{"compound": "ordered Nb2Te0.25Se0.75", "space_group": "I4mm, no. 107", "method": "r2SCAN+D3(BJ)-ATM", "enthalpy of formation [eV per atom]": -0.56}
{"compound": "RbAuSeS", "space_group": "Pmc21, no. 26", "method": "SevenNet-l3i5 (machine-learned potential)", "enthalpy of formation [eV per atom]": -0.59}
{"compound": "Si4CGe3", "space_group": "P-4m2, no. 115", "method": "MS2", "remark": "doubtful: it includes the strain energy of another functional's geometry", "enthalpy of formation [eV per atom]": 0.26}
{"compound": "Hg4SSe2Te", "space_group": "Pmm2, no. 25", "method": "PET-OMAD-S (machine-learned potential)", "enthalpy of formation [eV per atom]": -0.17}
{"compound": "Mg3CdZn2S6", "space_group": "P3m1", "method": "DFT-r2SCAN", "enthalpy of formation [eV per atom]": -1.29}
{"compound": "Sn4PbSeTe4", "space_group": "Cm", "method": "DFT-HSE06", "enthalpy of formation [eV per atom]": -0.33}
{"compound": "Pt2ZnGa2", "space_group": "P-3m1, no. 164", "method": "DFT (LDA)", "remark": "doubtful: it includes the strain energy of another functional's geometry", "enthalpy of formation [eV per atom]": -0.58}
{"compound": "ordered Pd2Ge0.5Si0.5", "space_group": "P4/mmm, no. 123", "method": "DFT (LDA)", "enthalpy of formation [eV per atom]": -0.57}
{"compound": "Ti2Ni3", "space_group": "C2/m", "method": "PET-OMat-S (machine-learned potential)", "enthalpy of formation [eV per atom]": -0.38}
{"compound": "Ti3NbN4", "space_group": "I4/mmm, no. 139", "method": "r2SCAN+SOC", "enthalpy of formation [eV per atom]": -1.74}
{"compound": "PtSSe", "space_group": "C2/m, no. 12", "method": "DFT (LDA)", "remark": "doubtful: it includes the strain energy of another functional's geometry", "enthalpy of formation [eV per atom]": -0.44}
{"compound": "AlGaSe5", "space_group": "I-4", "method": "DFT-r2SCAN", "enthalpy of formation [eV per atom]": -0.56}
{"compound": "Zr3Se2Te4", "space_group": "P-3m1, no. 164", "method": "r2SCAN+D3(BJ)", "enthalpy of formation [eV per atom]": -1.22}
{"compound": "CaLaSbTe", "space_group": "R3m, no. 160", "method": "DFT-r2SCAN", "enthalpy of formation [eV per atom]": -1.67}
{"compound": "CsK2As", "space_group": "Fm-3m, no. 225", "method": "DFT-PBEsol", "enthalpy of formation [eV per atom]": -0.30}
{"compound": "Al3GaN2P2", "space_group": "Cmm2, no. 35", "method": "DFT-PBEsol", "enthalpy of formation [eV per atom]": -0.62}
{"compound": "Au2AgCuIn2", "space_group": "P-4m2, no. 115", "method": "r2SCAN+SOC", "enthalpy of formation [eV per atom]": -0.08}
{"compound": "Al2InSe2S2", "space_group": "Cm, no. 8", "method": "DFT-PBEsol", "enthalpy of formation [eV per atom]": -0.71}
{"compound": "BaSrBi2O2Se3", "space_group": "Cm, no. 8", "method": "LAK", "remark": "doubtful: it includes the strain energy of another functional's geometry", "enthalpy of formation [eV per atom]": -1.66}
{"compound": "GaGe5", "space_group": "P-3m1, no. 164", "method": "DFT-r2SCAN", "enthalpy of formation [eV per atom]": 0.51}
{"compound": "In3GaAlP5", "space_group": "R3m, no. 160", "method": "PET-OMAD-S (machine-learned potential)", "enthalpy of formation [eV per atom]": -0.29}
{"compound": "Re3S3Se2Te", "space_group": "P3m1", "method": "r2SCAN+D3(BJ)", "remark": "doubtful", "enthalpy of formation [eV per atom]": -0.21}
{"compound": "high-cristobalite aluminium orthophosphate", "method": "RPA@r2SCAN", "enthalpy of formation [eV per atom]": -2.83, "experiment": "AlPO4 (phase not stated): formation enthalpy = -1733.8 kJ/mol (single crystal, 298 K)"}
{"compound": "ZnTiPt6", "space_group": "P4/mmm, no. 123", "method": "r2SCAN+SOC", "enthalpy of formation [eV per atom]": -0.67}
{"compound": "Cd4Hg2Se2Te3S", "space_group": "C2, no. 5", "method": "DFT-HSE06", "enthalpy of formation [eV per atom]": -0.52}
{"compound": "Ta2Fe2Ir3Rh", "space_group": "Fmmm, no. 69", "method": "DFT-PBEsol", "enthalpy of formation [eV per atom]": -0.48}
{"compound": "Rb4Au4Se2TeS", "space_group": "Imm2", "method": "vdW-DF3-opt1", "enthalpy of formation [eV per atom]": -0.72}
{"compound": "InAl4AsSb4", "space_group": "R3m", "method": "BEEF-vdW", "enthalpy of formation [eV per atom]": -0.17}
{"compound": "VNbW2C2", "space_group": "Pm", "method": "SevenNet-0 (machine-learned potential)", "enthalpy of formation [eV per atom]": -0.33}
{"compound": "KLiSe", "space_group": "P4/nmm, no. 129", "method": "PET-OMat-S (machine-learned potential)", "enthalpy of formation [eV per atom]": -1.22}
{"compound": "SrNi3ZnAl", "space_group": "P2/m, no. 10", "method": "MACE-MPA-0 (machine-learned potential)", "enthalpy of formation [eV per atom]": -0.28}
{"compound": "Hf2N2Se", "space_group": "P-3m1, no. 164", "method": "DFT (LDA)", "enthalpy of formation [eV per atom]": -1.89}